Simulation summary

r2SCAN with HSE06 band edges gives a Ni$_2$Si/InAlP$_2$ (001) stack (remark: this method failed a lab check: a barrier's change between two contacts on one III–V crystal; this method failed a lab check: a barrier's change between two nitrides or other such compounds on Si or Ge) an electron Schottky barrier of 1.19 eV and a hole Schottky barrier of 1.04 eV. r2SCAN with HSE06 band edges gives Y2Au on α-Ga2O3(0001) (remark: this method failed its lab check) an electron Schottky barrier of 0.06 eV and a hole Schottky barrier of 4.56 eV. r2SCAN+rVV10 with HSE06 band edges gives hexagonal PtSn (10$\bar{1}$1) deposited on SiC (110) [F$\bar{4}$3m] (remark: this method failed a lab check: a barrier's change between two metals on one substrate) an electron Schottky barrier of 0.96 eV and a hole Schottky barrier of 1.26 eV. r2SCAN with HSE06 band edges predicts that a TaIr$_3$/CdTe (001) stack (remark: this method failed its lab check) has an electron Schottky barrier of 0.59 eV and a hole Schottky barrier of 0.65 eV. r2SCAN+rVV10 with HSE06 band edges predicts that a Pt (001) coating on LiCl (001) (rock salt type) has an electron Schottky barrier of 4.51 eV. r2SCAN+rVV10 with HSE06 band edges gives monolayer arsenene in contact with Ag (111) (remark: this method failed a lab check: a barrier's change between two contacts, against spectra) an electron Schottky barrier of 0.496 eV and a hole Schottky barrier of 1.609 eV. r2SCAN with HSE06 band edges predicts that Ru2Si on Si(110), with segregated Bi (remark: this method failed its lab check) has an electron Schottky barrier of 0.48 eV and a hole Schottky barrier of 0.63 eV. r2SCAN+rVV10 with HSE06 band edges gives hexagonal YGa$_2$ (10$\bar{1}$1) deposited on trigonal Si$_3$N$_4$ (10$\bar{1}$0) (remark: this method failed a lab check: a barrier's change between two metals on one substrate) an electron Schottky barrier of 3.92 eV and a hole Schottky barrier of 2.23 eV. r2SCAN with HSE06 band edges gives a RhSi/diamond (111) stack (remark: this method failed its lab check) an electron Schottky barrier of 4.41 eV and a hole Schottky barrier of 0.88 eV. r2SCAN+rVV10 with HSE06 band edges gives hexagonal NbB$_2$ (10$\bar{1}$1) deposited on cubic Y$_2$O$_3$ (110) (remark: this method failed a lab check: a barrier's change between two metals on one substrate) an electron Schottky barrier of 1.93 eV and a hole Schottky barrier of 3.75 eV. r2SCAN+rVV10 with HSE06 band edges gives orthorhombic CuSe$_2$ (101) deposited on cubic GeTe (100) (remark: this method failed a lab check: a barrier's change between two metals on one substrate) an electron Schottky barrier of 0.63 eV and a hole Schottky barrier of -0.35 eV. r2SCAN with HSE06 band edges predicts that a PdSi/Si (111) stack, with interfacial N (remark: this method failed its lab check) has an electron Schottky barrier of 0.61 eV and a hole Schottky barrier of 0.51 eV. r2SCAN with HSE06 band edges predicts that TiSi2 on H-terminated diamond(111) (remark: this method failed its lab check) has an electron Schottky barrier of 4.82 eV and a hole Schottky barrier of 0.48 eV. r2SCAN+rVV10 with HSE06 band edges gives a Rh (001) coating on ZnF$_2$ (100) (rutile type) an electron Schottky barrier of 2.11 eV. r2SCAN+rVV10 with HSE06 band edges gives a CuAu (101) coating on LaInO$_3$ (100) (orthorhombic perovskite type) an electron Schottky barrier of 1.49 eV. r2SCAN+rVV10 with HSE06 band edges gives hexagonal Ta$_2$GaC (0001) deposited on cubic AlP (110) (remark: this method failed a lab check: a barrier's change between two metals on one substrate) an electron Schottky barrier of 0.47 eV and a hole Schottky barrier of 1.79 eV. r2SCAN with HSE06 band edges gives a ScCu/AlN (0001) stack (remark: this method failed its lab check) an electron Schottky barrier of 3.01 eV and a hole Schottky barrier of 2.60 eV. r2SCAN with HSE06 band edges predicts that ScNi5 on ZnO(0001) (remark: this method failed its lab check) has an electron Schottky barrier of -0.96 eV and a hole Schottky barrier of 3.45 eV. r2SCAN+rVV10 with HSE06 band edges predicts that monolayer MoS2 on NiSi2(110) (remark: this method failed a lab check: a barrier's change between two contacts, against spectra) has an electron Schottky barrier of 0.704 eV and a hole Schottky barrier of 1.374 eV. r2SCAN+rVV10 with HSE06 band edges predicts that cubic LaRh$_2$ (111) deposited on hexagonal BeO (0001)A (remark: this method failed a lab check: a barrier's change between two metals on one substrate) has an electron Schottky barrier of 4.76 eV and a hole Schottky barrier of 4.83 eV. r2SCAN with hybrid band edges gives a film of a-Ti$_{0.6}$P$_{0.4}$O$_{2.2}$ on GaN (remark: a learned potential made the glass; this method failed a lab check: barrier for electrons) a conduction band offset ΔE$_c$ (positive if lower in GaN) of 1.394 eV. r2SCAN+rVV10 with HSE06 band edges predicts that a Ga (010) coating on ZnF$_2$ (100) (rutile type) has an electron Schottky barrier of 0.83 eV. r2SCAN with HSE06 band edges gives a TiFe$_2$Ga/α-Ga$_2$O$_3$ (0001) stack (remark: this method failed its lab check) an electron Schottky barrier of 0.08 eV and a hole Schottky barrier of 4.54 eV. r2SCAN+rVV10 with HSE06 band edges gives hexagonal MgB$_2$ (10$\bar{1}$1) deposited on cubic Si (110) (remark: this method failed a lab check: a barrier's change between two metals on one substrate) an electron Schottky barrier of 0.43 eV and a hole Schottky barrier of 0.69 eV.